1. CdI2 [R-3m, rhombohedral]: rVV10 lowest zone-centre optic mode frequency (negative when imaginary) 18.02 cm^-1
2. CaF2 [Fm-3m, cubic]: PBE calculated band-gap energy 7.10 eV [expt.: band gap = 12.0 eV (298 K)]
3. Co4ZnPb [P-6m2, hexagonal]: PET-OMat-S (machine-learned potential) formation energy per atom 0.39 eV per atom
4. YYbAl2O6 [P-3m1, trigonal]: SevenNet-0 (machine-learned potential) isotropic shear modulus μ (Hill approximation) 51.44 GPa, Hill Young's modulus E_H 138.0 GPa, second-order elastic constant C11 187.8 GPa, second-order elastic constant C12 105.3 GPa, second-order elastic constant C13 122.5 GPa, second-order elastic constant C33 248.8 GPa
5. Ca2NiNbO6 [P21/m, monoclinic]: PBE+U highest spin magnetic moment among all atomic sites 1.530 μB
6. LiCdPO4 [Pnma, orthorhombic], -2.25% uniaxial strain along [100], other dimensions held: PBEsol energy difference ΔE with respect to the unstrained lattice 2.625 meV per atom, uniaxial stress (+ tensile, − compressive) -2.765 GPa
7. NaMoO2 [R-3m, rhombohedral]: r2SCAN a 2.836 Å, lattice parameter c 17.69 Å, mass per unit volume 6.100 g cm⁻³, mean NN distance 2.167 Å [expt.: a = 2.92, c = 17.12 Å (α-NaFeO2 type)]
8. Mg5Cd3S8 [P-4]: WC calculated band-gap energy 2.41 eV
9. HfCrN [Cmmm, orthorhombic], +2.25% shear strain between [100] and [001]: PBEsol magnetic moment per atom 0.26 μB/atom
10. ordered Ge2.5Si0.5N4 [I-4, tetragonal]: PET-MAD-S 1.6 (machine-learned potential) formation energy per atom -0.31 eV per atom
11. SnSi2C3 [P3m1]: PET-OMat-S (machine-learned potential) lowest zone-centre optic mode frequency (negative when imaginary) 135.0 cm^-1
12. YScAlN3 [P3m1, trigonal], -2.4% uniaxial strain along [1-100]: GW (G₀W₀@LDA) calculated band-gap energy 1.07 eV